| Crystal | System | Method | Remark | Dopant site energy relative to the mid-film position (negative = more stable) [eV per Al] |
|---|---|---|---|---|
| slab model of the orthorhombic Pca21 ZrO2 (111) surface (free-standing, 6 cation layers) | polar axis c, with 1 × (OH⁻ added on the positive face and H⁺ added on the negative face), doped with 1 Al for Zr and 1 interstitial H per 46 Å² cell, dopants in the outermost cation layer at the polarization's negative face | r²SCAN+rVV10 | this method missed its lab check; includes a lasting rearrangement of the host | -1.149 |